We ran hybrid DFT (HSE06) on CsI2 (space group I4/mmm, #139) and found that its theoretical band gap is 2.11 eV.